Computed values

- amorphous In-Ga-Zn oxide (In:Ga:Zn = 2:1:2), O atom (bonded to 3 In; 2.94 Å from the defect) at interstitial H (charge -1; as H on metal; nearest metals Zn at 1.6 Å, Ga at 1.8 Å, In at 3.0 Å, Zn at 3.5 Å and In at 3.5 Å): r2SCAN meta-GGA (remark: not checked against measurements; a learned potential made the glass; usually not the lowest form at this charge; includes a lasting rearrangement of the glass; without the cell's charged background, about 0.2 eV higher per unit of positive charge; with the core hole its sign may differ) O 1s binding energy shift in the initial-state approximation, relative to the O mean in the pristine film -0.31 eV, initial-state ΔBE(O 1s) vs. the same atom without the defect 0.07 eV
- amorphous 2:3:1 indium-gallium-zinc oxide, In atom (neighbours O at 2.09, 2.11, 2.12, 2.22 and 2.29 Å; nearest metal Ga at 3.13 Å; 5.04 Å from the defect) at an O vacancy holding one H (charge 0; as H on metal; the missing O was bonded to 1 In and 2 Ga; nearest metals Ga at 1.9 Å, In at 1.9 Å, Ga at 2.1 Å, Ga at 3.1 Å and Ga at 3.6 Å): LAK on r²SCAN geometries (remark: a learned potential made the glass; this form is never the stable one in HSE06) s-channel spin population in the atom's projector augmented-wave sphere 0.001 electrons, on-site p spin magnetisation within the PAW radius 0.001 electrons, d-projected spin population within the atomic PAW sphere 0.001 electrons
- gaseous RuCpH, name: (cyclopentadienyl)hydridoruthenium: r²SCAN-D4//ωB97X-D3(BJ) (remark: not checked against measurements; a ground state's spin is unsure) EA_adiab 0.62 eV, anion vertical electron detachment energy (VEDE) 0.83 eV
- Sb in Pm3̄m, #221, r2SCAN structure: r²SCAN + SOC (remark: without dispersion, so weakly bound layers or chains may lie too far apart; the lattice has imaginary phonons at 295 K in one or more functionals) mean Fermi velocity vF 16.5 ×10⁵ m/s